First-principles data

Compound  System  Theory  Remark  Result
amorphous In-Zn-O with In:Zn = 1:2  Zn atom (bonded to 4 O at 1.90 to 2.08 Å), defect-free, quenched sample 7  r2SCAN with semicore states  such values missed their lab check; a learned potential made the glass  electric quadrupole interaction constant C_Q(⁶⁷Zn) 39.7 MHz
amorphous In-Zn-O with In:Zn = 1:1  Zn atom (bonded to 4 O; 3.28 Å from the defect) at interstitial H (charge -1; as a hydroxyl; nearest metals Zn at 2.3 Å, Zn at 2.5 Å, In at 2.8 Å, Zn at 3.3 Å and In at 3.3 Å)  LAK on r2SCAN geometries  such values missed their lab check; a learned potential made the glass; it may ionize in a larger cell; metals trap two of the electrons, and in HSE06 such forms are almost never as stable as charge +1  electric quadrupole interaction constant C_Q(⁶⁷Zn) 33.5 MHz
amorphous In-Ga-Zn-O (In:Ga:Zn = 1:1:4)  Zn atom (bonded to 4 O at 1.95 to 1.96 Å), defect-free, quenched sample 5  r2SCAN with semicore states  such values missed their lab check; a learned potential made the glass  electric quadrupole interaction constant C_Q(⁶⁷Zn) -13.4 MHz
amorphous In-Ga-Zn-O (In:Ga:Zn = 2:1:3)  Zn atom (bonded to 4 O; 3.84 Å from the defect) at an O vacancy holding one H (charge -1; as H on metal; the missing O was bonded to 3 In and 1 Zn; nearest metals In at 2.0 Å, Zn at 2.4 Å, In at 2.4 Å, In at 2.5 Å and Zn at 2.9 Å)  HSE06 on r2SCAN geometries  such values missed their lab check; a learned potential made the glass; metals trap two of the electrons, and in HSE06 such forms are almost never as stable as charge +1; includes a lasting rearrangement of the glass  electric quadrupole interaction constant C_Q(⁶⁷Zn) 45.7 MHz
amorphous In-Ga-Zn-O (In:Ga:Zn = 5:1:3)  Zn atom (bonded to 4 O; 3.37 Å from the defect) at interstitial H (charge -1; as H on metal; nearest metals In at 1.8 Å, In at 1.9 Å, Zn at 2.7 Å, Zn at 3.4 Å and In at 3.4 Å)  HSE06 on r2SCAN geometries  such values missed their lab check; a learned potential made the glass; usually not the lowest form at this charge; includes a lasting rearrangement of the glass  electric quadrupole interaction constant C_Q(⁶⁷Zn) -23.1 MHz
amorphous In-Ga-Zn-O (In:Ga:Zn = 1:1:2)  Zn atom (bonded to 4 O; 2.46 Å from the defect) at interstitial H (charge -1; as a hydroxyl; nearest metals Zn at 2.4 Å, Zn at 2.5 Å, Zn at 2.6 Å, Zn at 2.7 Å and In at 2.8 Å)  LAK on r2SCAN geometries  such values missed their lab check; a learned potential made the glass; it may ionize in a larger cell; metals trap two of the electrons, and in HSE06 such forms are almost never as stable as charge +1  electric quadrupole interaction constant C_Q(⁶⁷Zn) -25.6 MHz
amorphous Ga-Zn oxide (Ga:Zn = 2:1)  Zn atom (bonded to 4 O; 3.41 Å from the defect) at an O vacancy holding one H (charge +1; as H on metal; the missing O was bonded to 2 Ga and 1 Zn; nearest metals Ga at 1.7 Å, Zn at 2.0 Å, Ga at 2.5 Å, Zn at 2.9 Å and Ga at 3.1 Å)  LAK on r2SCAN geometries  such values missed their lab check; a learned potential made the glass; includes a lasting rearrangement of the glass  electric quadrupole interaction constant C_Q(⁶⁷Zn) -21.3 MHz
amorphous In-Zn oxide (In:Zn = 1:3)  Zn atom (bonded to 5 O; to 4 O without the defect; 3.35 Å from the defect) at interstitial H (charge +1; as a hydroxyl; nearest metals Zn at 2.4 Å, Zn at 2.5 Å, Zn at 2.7 Å, In at 2.8 Å and Zn at 3.0 Å)  LAK on r2SCAN geometries  such values missed their lab check; a learned potential made the glass  electric quadrupole interaction constant C_Q(⁶⁷Zn) -23.0 MHz
amorphous Ga-Zn-O with Ga:Zn = 1:5  Zn atom (bonded to 3 O and 1 H; to 4 O without the defect; 1.74 Å from the defect) at an O vacancy holding two H (charge 0; as two H on metals; the missing O was bonded to 1 Ga and 3 Zn; nearest metals Ga at 1.6 Å, Zn at 2.1 Å, Zn at 2.2 Å, Zn at 3.0 Å and Zn at 3.5 Å)  r²SCAN  such values missed their lab check; a learned potential made the glass; includes a lasting rearrangement of the glass  electric quadrupole interaction constant C_Q(⁶⁷Zn) -17.5 MHz; asymmetry parameter of the nuclear quadrupole interaction 0.37
amorphous Ga-Zn-O with Ga:Zn = 1:2  Zn atom (bonded to 4 O; 3.38 Å from the defect) at interstitial H (charge -1; as H on metal; nearest metals Zn at 1.7 Å, Ga at 1.7 Å, Ga at 2.7 Å, Zn at 2.8 Å and Zn at 3.1 Å)  LAK on r2SCAN geometries  such values missed their lab check; a learned potential made the glass; usually not the lowest form at this charge; the sign means little, as η is near 1  electric quadrupole interaction constant C_Q(⁶⁷Zn) -14.6 MHz
amorphous Ga-Zn oxide (Ga:Zn = 1:1)  Zn atom (bonded to 4 O; 2.69 Å from the defect) at interstitial H (charge +1; as a hydroxyl; nearest metals Zn at 2.3 Å, Ga at 2.3 Å, Zn at 2.4 Å, Ga at 2.6 Å and Ga at 2.6 Å)  LAK on r2SCAN geometries  such values missed their lab check; a learned potential made the glass; the sign means little, as η is near 1  electric quadrupole interaction constant C_Q(⁶⁷Zn) 29.2 MHz
amorphous In-Ga-Zn-O (In:Ga:Zn = 10:1:1)  Zn atom (bonded to 5 O; to 4 O without the defect; 2.74 Å from the defect) at interstitial H (charge -1; as a hydroxyl; nearest metals Ga at 2.7 Å, Zn at 2.7 Å, In at 2.8 Å, In at 3.0 Å and In at 3.2 Å)  r²SCAN  such values missed their lab check; a learned potential made the glass; it may ionize in a larger cell; metals trap two of the electrons, and in HSE06 such forms are almost never as stable as charge +1; includes a lasting rearrangement of the glass  electric quadrupole interaction constant C_Q(⁶⁷Zn) -30.2 MHz; asymmetry parameter of the nuclear quadrupole interaction 0.77
amorphous-phase InGaZnO4  Zn atom (bonded to 4 O; 1.87 Å from the defect) at an O vacancy (charge +2; the missing O was bonded to 1 In, 1 Ga and 2 Zn; nearest metals Zn at 1.9 Å, Ga at 2.0 Å, Zn at 2.4 Å, In at 2.5 Å and Ga at 3.2 Å)  r²SCAN  such values missed their lab check; a learned potential made the glass  electric quadrupole interaction constant C_Q(⁶⁷Zn) 20.6 MHz; asymmetry parameter of the nuclear quadrupole interaction 0.57
amorphous Ga-Zn oxide (Ga:Zn = 5:1)  Zn atom (bonded to 5 O; 3.90 Å from the defect) at an O vacancy (charge +2; the missing O was bonded to 3 Ga; nearest metals Ga at 2.6 Å, Ga at 2.7 Å, Ga at 2.8 Å, Ga at 3.0 Å and Ga at 3.4 Å)  LAK on r2SCAN geometries  such values missed their lab check; a learned potential made the glass  electric quadrupole interaction constant C_Q(⁶⁷Zn) -20.4 MHz
amorphous In-Zn-O with In:Zn = 1:5  Zn atom (bonded to 4 O; 2.42 Å from the defect) at interstitial H (charge -1; as a hydroxyl; nearest metals Zn at 2.2 Å, Zn at 2.3 Å, Zn at 2.4 Å, Zn at 2.4 Å and Zn at 2.5 Å)  HSE06 on r2SCAN geometries  such values missed their lab check; a learned potential made the glass; metals trap two of the electrons, and in HSE06 such forms are almost never as stable as charge +1; includes a lasting rearrangement of the glass; the sign means little, as η is near 1  electric quadrupole interaction constant C_Q(⁶⁷Zn) 9.3 MHz
amorphous In-Ga-Zn-O (In:Ga:Zn = 5:1:6)  Zn atom (bonded to 4 O at 1.90 to 2.07 Å), defect-free, quenched sample 7  LAK on r2SCAN geometries  such values missed their lab check; a learned potential made the glass  electric quadrupole interaction constant C_Q(⁶⁷Zn) 33.5 MHz